Simulation summary

With DFT-LDA, we obtain for the (001) surface of CaGeO3 (C2/c) (8.0 Å film) an ionization energy of 6.01 eV.

With HSEsol, we obtain for the Sr₃AsSb (100) surface (Pmmn) (7.1 Å thick film) an ionization energy of 4.10 eV.

Calculations on a neutral O vacancy (site 4 of 6) in a sheet of HBiSe2O6 (30-atom cell) with HSE06 hybrid DFT (remark: doubtful) yield an ionization energy of 5.72 eV.

With DFT (PBEsol), we obtain for the HgZn₄S₃Te₂ (010) surface (Cm) (8.1 Å thick film) an ionization energy of 5.61 eV.

Calculations on the RbBrF₂ (112̄0) surface (R3̄m) (6.8 Å thick film) with DFT (PBEsol) yield an ionization energy of 5.78 eV.

With SCAN+rVV10, we obtain for the BaAgBiSe₃ (010) surface (P2₁/m) (4.3 Å thick film) an ionization energy of 4.86 eV.

With r2SCAN meta-GGA, we obtain for the (110) surface of CaC4O4 (I41/amd) (7.3 Å film) an ionization energy of 7.21 eV.

Calculations on the YWN₃ (001) surface (Cmcm) (12.0 Å thick film) with WC yield an ionization energy of 6.21 eV.

With DFT (PBEsol), we obtain for a 2D sheet of In₃GaTeSe₃ (remark: doubtful) an ionization energy of 5.78 eV.

With r²SCAN+D3(BJ), we obtain for the LaAuS₂ (010) surface (C2/m) (4.6 Å thick film) an ionization energy of 5.74 eV.

With HSE06 hybrid DFT, we obtain for the wolframite-type InVO₄ (001) surface (7.4 Å thick film) an ionization energy of 7.39 eV.

Calculations on the NpI₃ (0001) surface (P6₃/m) (6.8 Å thick film) with optPBE-vdW (remark: not the ground state) yield an ionization energy of 5.19 eV.

With r²SCAN+D3(BJ), we obtain for the (010) surface of CaBiO3 (P21/c) (12.0 Å film) an ionization energy of 5.68 eV.

Calculations on the Cs₂HgF₄ (001) surface (I4/mmm) (21.4 Å thick film) with r²SCAN-L yield an ionization energy of 4.86 eV.

Calculations on a 2D sheet of Sn₂S₃Te with DFT-LDA yield an ionization energy of 6.15 eV.

With rSCAN, we obtain for the Ga₃As₂Sb (101̄0) surface (P31m) (18.5 Å thick film) an ionization energy of 4.88 eV.

With r2SCAN meta-GGA, we obtain for the KFeAgF₆ (100) surface (C2) (8.8 Å thick film) an ionization energy of 7.67 eV.

Calculations on the (100) surface of Li2CdSiS4 (I-4) (14.0 Å film) with MS-PBEl yield an ionization energy of 5.79 eV.

With HISS+SOC, we obtain for the CsMo₃S₃ (0001) surface (P6₃/m) (8.8 Å thick film) an ionization energy of 4.10 eV.

With HISS, we obtain for the (100) surface of LiInS2 (Pna21) (10.3 Å film) an ionization energy of 7.02 eV.

With HSE06 hybrid DFT, we obtain for the TlCdSbCl₆ (112̄0) surface (P312) (10.2 Å thick film) an ionization energy of 7.50 eV.

With DFT (PBEsol), we obtain for the In₂GeS (110) surface (I4̄2d) (6.3 Å thick film) an ionization energy of 4.68 eV.

Calculations on the LiMgInO₃ (010) surface (Imm2) (10.7 Å thick film) with PBEsol+D3(BJ) yield an ionization energy of 5.46 eV.

With TASK, we obtain for the corundum-type In₂O₃ (112̄0) surface (11.0 Å thick film) an ionization energy of 6.64 eV. Measurements on In2O3 (Ia-3) find an ionisation energy of 8.15 eV.